PET-OMat-S (machine-learned potential) run on Co₄MgS₆ in R3̄, no. 148 finished: lowest Γ-point phonon frequency excluding acoustic modes (imaginary reported as negative) = 154.7 cm^-1
GGA-PBEsol run on rhombohedral double perovskite BiBa₂SbO₆, -1.6% (101̄0) biaxial strain finished: lowest Γ-point phonon frequency excluding acoustic modes (imaginary reported as negative) = 65.98 cm^-1
optB88-vdW run on SrH₄O₃ in Pmc2₁, no. 26, +1.6% (100) biaxial strain finished: strain energy Es = 1.250 meV per atom, ⟨σ∥⟩ (tension positive) = 1.328 GPa
GGA-PBE run on InAlPAs in Pmm2, -1% uniaxial strain along [100] finished: calculated band gap Eg = 1.1 eV
GGA-PBE run on BaPbSn2O6 in Pmm2, +2% biaxial strain in the (100) plane finished: a-axis length = 4.126 Å, b-axis length = 8.495 Å, unit-cell edge length c = 4.259 Å, crystal density = 7.542 g/cm3, mean nearest-neighbour (NN) spacing = 2.219 Å, distance from barium to the closest atom in its first coordination shell = 2.927 Å
GGA-PBEsol run on Pb₃Sn₃Si₂ in Pmm2, no. 25 finished: crystal density = 6.526 g/cm3, mean nearest-neighbour (NN) spacing = 2.738 Å, a-axis length = 4.412 Å, b-axis length = 4.507 Å, unit-cell edge length c = 13.23 Å, ⟨dNN⟩ (Pb site, 4-fold coordination) = 2.898 Å
GGA-PBE run on NiTi₃Si₄ in Pmm2, no. 25 finished: a-axis length = 3.644 Å, b-axis length = 6.833 Å, unit-cell edge length c = 4.598 Å, crystal density = 4.564 g/cm3, mean nearest-neighbour (NN) spacing = 2.464 Å, distance from titanium to the closest atom in its first coordination shell = 2.517 Å
AM05 run on Pd₂CoMn in Pmmm, no. 47, +1% strain applied along the [001] axis finished: volume = 13 Å³ per atom
GGA-PBEsol run on ordered In₀.₅Ga₀.₂₅Al₀.₂₅Sb in Pm, no. 6, -0.8% (100) biaxial strain finished: largest Sb–ligand distance in the first coordination shell = 2.819 Å, strain along the (100) plane normal = 0.809 %
HSE run on RuTiPb₂O₆ in P4/mmm, no. 123 (remark: doubtful: a missing or small moment may come from starting with too little spin, or none) finished: highest spin magnetic moment among all atomic sites = 0.001 μB
GGA-PBEsol run on rutile-type ZnF₂ finished: crystal density = 4.930 g/cm3, mean nearest-neighbour (NN) spacing = 2.027 Å, a-axis length = 4.718 Å, unit-cell edge length c = 3.128 Å, ⟨dNN⟩ (Zn site, 6-fold coordination) = 2.036 Å; vs expt.: density = 4.84 g/cm³ (tetragonal), a = 4.703, c = 3.134 Å (rutile)
GGA-PBE run on MgTe3 in P-421m finished: volume = 36 Å³ per atom